Computed values

We ran HSE06 hybrid DFT on bromine at the selenium position in monoclinic SiSe2 [P21/c, monoclinic] (Wyckoff position 4e at (0.28, 0.03, 0.62)) and found that its charge-state transition level (-/+) referenced to the VBM is 2.03 eV and its charge-state transition level (-/+) under the CBM is 1.06 eV.
When tetragonal SrZnAsF [P4/nmm, tetragonal] is calculated with r2SCAN meta-GGA, the energy above the ground-state hull is 0.0 meV atom⁻¹, the atomisation energy per atom is 3.87 eV atom⁻¹ and the density is 5.35 g cm⁻³.
We ran r²SCAN with HSE06 band edges on interstitial O in CsK2Ho(PO4)2 [P-3m1] (remark: 4f levels left out) and found that its charge-state transition level (0/+) referenced to the VBM is 1.36 eV, its charge-state transition level (0/+) under the CBM is 5.44 eV, its charge-state transition level (-/0) referenced to the VBM is 3.66 eV, its charge-state transition level (-/0) under the CBM is 3.15 eV, its charge-state transition level (2-/-) referenced to the VBM is 3.87 eV and its charge-state transition level (2-/-) under the CBM is 2.94 eV.
We ran r2SCAN meta-GGA on the (110) surface of ScFe2 [Fd-3m] (ending in half a plane of Fe over ScFe) and found that its local moment on the iron atoms nearest the surface is 2.88 μ_B and its local moment on the scandium atoms nearest the surface is 0.61 μ_B.
When a self-trapped electron in orthorhombic SiS2 is calculated with r²SCAN+rVV10 (remark: no self-trapped carrier was found), the energy gain upon self-trapping is 0.00 eV.
We ran r²SCAN with HSE06 band edges on a sulfur self-interstitial in tetragonal PtS and found that its no. of unpaired electrons for defect charge +2 is 0.00, its no. of unpaired electrons for defect charge +1 is 1 and its no. of unpaired electrons for defect charge 0 is 0.00.
We ran r2SCAN meta-GGA on a self-trapped hole in monoclinic Cu2HfTe3 [C2/m, monoclinic] (remark: no self-trapped carrier was found) and found that its energy gain upon self-trapping is 0.00 eV.
When lithium at the zinc position in nowackiite (Cu6Zn3As4S12) (growth conditions most conducive to defect formation) is calculated with r²SCAN with HSE06 band edges, the midgap formation energy is -0.59 eV.
We ran r²SCAN+rVV10 on a (110) slab of tetragonal Sc2SbTe [P4/mmm, tetragonal] (outermost layer Sc2SbTe, subsurface Sc2SbTe) and found that its work function Φ is 3.59 eV.
We ran r2SCAN meta-GGA on a neutral Sc vacancy in Sc2Pt3Si2 [Pbam] (Sc-rich) and found that its defect formation energy is 3.82 eV.
When a (11-1) slab of wolframite-type InTaO4 (outermost layer O, subsurface O and O) is calculated with r2SCAN meta-GGA, the surface relaxation Δz of the outer O atoms (relative to the slab center, outward positive) is -0.08 Å.
When gallium at the tin position in spinel Sn3N4 [Fd-3m, cubic] (8a (0.12, 0.12, 0.12)) is calculated with HSE06 hybrid DFT, the charge-state transition level (-/3+) referenced to the VBM is 0.45 eV and the charge-state transition level (-/3+) under the CBM is 1.19 eV.
When a (0001) slab of rhombohedral InSbSe2 [R-3m, rhombohedral] (outermost layer a half-occupied layer of In, subsurface Se) is calculated with r²SCAN+rVV10, the directionally averaged tensile surface stress is 0.5 N/m.
We ran HSE06 hybrid DFT on the (011) surface of RuSbAs [Pmn21] (ending in half a plane of Sb over Sb and Ru, from the bulk band edges) and found that its CBM depth below vacuum is 4.36 eV.
We ran r²SCAN+rVV10 on a (20-1) slab of monoclinic NbBr4 [C2/m, monoclinic] (outermost layer 3 Br, subsurface Br) and found that its directionally averaged tensile surface stress is 0.0 N/m.
We ran HSE06 hybrid DFT on nitrogen at the tellurium position adjacent to hydrogen in an interstitial position in cubic ZnTe [F-43m, cubic] (remark: the host may rearrange around N_Te–H_i(-2)) and found that its charge-state transition level (2-/0) referenced to the VBM is 2.02 eV and its charge-state transition level (2-/0) under the CBM is 0.21 eV.
We ran RPA+ on r²SCAN's orbitals on a Schottky pair in SrO (rock-salt) (remark: not checked against measurements) and found that its formation energy for well-separated, fully charged defects is 5.41 eV.
When triclinic Cu3Mo2O9 [P-1, triclinic] is calculated with r2SCAN meta-GGA, the heat of formation is -1.52 eV atom⁻¹.
When the (101) surface of V8Zn [I4/mmm] (ending in 3 V over V2Zn) is calculated with r2SCAN meta-GGA, the work function Φ is 3.58 eV.
When a random alloy of InAlAs (In fraction 0.244) [F-43m, cubic] is calculated with r²SCAN+rVV10, the mean In–As NN distance is 2.61 Å and the mean Al–As NN distance is 2.46 Å.
When N on S's site in Cu2CdSnSe2S2 [Fmm2] is calculated with r²SCAN with HSE06 band edges, the charge-state transition level (-/0) referenced to the VBM is 0.05 eV and the charge-state transition level (-/0) under the CBM is 0.81 eV.
When a (0001) slab of eta-MgZn2 (outermost layer a half-occupied layer of Mg, subsurface Zn and, on the other side, outermost layer a half-occupied layer of Mg, subsurface 3 Zn) is calculated with r2SCAN meta-GGA, the surface energy γ̄ (mean of top and bottom surfaces) is 1.06 J/m^2 and the half the trace of the mean surface stress tensor (tensile positive) is 1.5 N/m.
When a (20-21) slab of trigonal InRu2O6 [P-3m1, trigonal] (outermost layer 4 O, subsurface Ru2O2) is calculated with r2SCAN meta-GGA, the surface relaxation Δz of the outer O atoms (relative to the slab center, outward positive) is -0.07 Å.
We ran HSE06 hybrid DFT on manganese at the scandium position in cubic Ba2ScSbO6 [Fm-3m, cubic] and found that its charge-state transition level (0/+) referenced to the VBM is 1.18 eV, its charge-state transition level (0/+) under the CBM is 4.17 eV, its charge-state transition level (-/0) referenced to the VBM is 1.90 eV, its charge-state transition level (-/0) under the CBM is 3.44 eV, its charge-state transition level (3-/-) referenced to the VBM is 4.63 eV and its charge-state transition level (3-/-) under the CBM is 0.72 eV.
We ran r2SCAN meta-GGA on a self-trapped hole in Y4Al2O9 [P21/c] and found that its energy gain upon self-trapping is 0.98 eV, its level energy relative to the VBM (E − E_VBM) is 2.46 eV, its lattice deformation energy is 1.48 eV and its barrier height for site-to-site hopping is 0.56 eV.
We ran HSE06 hybrid DFT on titanium diffusing interstitially in wurtzite BeO [P63mc, hexagonal] (charge state +4) (remark: In r2SCAN another form that isn't compact lies up to 0.1 eV below the one that the barrier counts from) and found that its migration energy barrier Em parallel to the (0 0 1) plane is 2.05 eV.
When monoclinic Ca2MgBr6 [C2/m, monoclinic] is calculated with HSE06 hybrid DFT, the calculated bandgap in the monolayer limit is 6.06 eV.
We ran r2SCAN meta-GGA on a dilute Cu solute in CuAu-type NiPt (remark: it replaces Ni) and found that its ΔH_sol at saturation is 0.00 eV and its solute relaxation volume is 1.1 Å³ per solute atom.
When a (10-11) slab of shandite-type Co3Sn2S2 (outermost layer a half-occupied layer of CoSn, subsurface S) is calculated with r2SCAN meta-GGA, the work function Φ is 4.61 eV.
When a neutral Ni vacancy in SrNi5P3 [Cmcm] (site 4a at 0 0 0, Ni-rich) is calculated with r2SCAN meta-GGA, the defect formation energy is 0.94 eV.
When a (11-22) slab of β-quartz SiO2 (outermost layer O, subsurface Si) is calculated with r2SCAN meta-GGA, the height of occupied surface states above the valence-band maximum (VBM) is 2.79 eV, the surface LUMO depth below the bulk conduction band minimum is 1.79 eV and the directionally averaged tensile surface stress is 1.4 N/m.
When silicon at the nitrogen position in pyrite-type GeN2 is calculated with r²SCAN with HSE06 band edges, the no. of unpaired electrons for defect charge +3 is 0.00, the no. of unpaired electrons for defect charge +2 is 1, the no. of unpaired electrons for defect charge +1 is 2, the no. of unpaired electrons for defect charge 0 is 1 and the no. of unpaired electrons for defect charge -1 is 0.00.